Computed values

Compound & Space group & Case & Theory & Remark & Result \\
\hline
tetragonal YSc2Al (110) surface & P4mm & 11.7 Å thick film & r²SCAN & - & avg. NN distance rNN 3.012 Å; film thickness t from the outermost nuclear positions 9.780 Å; smallest interatomic separation 2.856 Å \\
triclinic Sb2Te2SeS & P-1 & - & HISS & doubtful: this method may have relaxed the cell to another structure than the given one & electron effective mass m* 0.39 m_e \\
A15 trichromium silicide & - & Pd_Si, sublattice concentration 1/8 & OFR2 & - & substitution energy 2.4 eV \\
rhombohedral Ca4MgIn3 & R-3m & Si_In (14-fold site), sublattice concentration 1/12 & vdW-DF-cx & - & average DOS within approximately ±0.4 eV of the Fermi level 0.475 states/eV per atom \\
hexagonal HfV6Ge6 & P6/mmm & W_V, sublattice concentration 1/18 & r²SCAN & doubtful & substitution energy 1.0 eV \\
monoclinic Rh5Cu (010) surface & C2/m & 7.5 Å thick film & BEEF-vdW & doubtful: it includes the strain energy of another functional's geometry & surface energy γ 2.2 J m-2 \\
triclinic Be2SnSiSbAs3 & P1 & - & HSE06 & - & cell volume per atom 22 Å³ per atom \\
hexagonal UAu2 (10-10) surface & P6/mmm & 4.1 Å thick film & r²SCAN & not the ground state & magnetic moment per atom 1.3 Bohr magnetons per atom \\